DFT-LDA gives ordered Cd$_{0.25}$Zn$_{0.75}$Te (P$\bar{4}$m2, tetragonal) (-0.8% biaxial strain in the (001) plane) a calculated lowest direct band-gap energy E$_{dir}$ of 1.073 eV.
PBEsol+DMFT predicts that Mn3Sn (P4mm) has a max. long-lived d moment (PM state) of 2.632 μ_B and a largest unscreened (instantaneous) d-shell local moment of 3.055 μ_B.
DFT (r2SCAN) predicts that Mg$_{6}$TaNbN$_{6}$ (Amm2, orthorhombic) has an isotropic aggregate V$_{S}$ of 3.450 km s⁻¹ and a Debye temperature derived from elastic moduli of 485.8 K.
PET-MAD-S 1.6+D3(BJ) (machine-learned potential) predicts that Cs$_{2}$SiCl$_{5}$I (I4mm, tetragonal) has an incompressibility of 13 GPa.
DFT-LDA predicts that Mg$_{4}$RhCu (I422, tetragonal) (+6.75% shear strain between [110] and [001]) has a near-Fermi-level density of states (DOS, window half-width ≈ 0.2 eV) of 0.274 states/eV per atom.
SevenNet-l3i5 (machine-learned potential) gives MgBeGe$_{2}$As$_{4}$ (I$\bar{4}$, tetragonal) a V/N of 23 Å3/atom.
DFT (PBEsol) gives MgCdHg$_{2}$S$_{4}$ (I$\bar{4}$2m, tetragonal) an electron effective mass m* of 0.10 m0.
DFT (r2SCAN) predicts that Mg$_{2}$Zn$_{3}$CdS$_{2}$Se$_{4}$ (P1, triclinic) (remark: without LO-TO splitting) has a highest phonon wavenumber at q = 0 (without LO–TO splitting) of 350 cm^-1.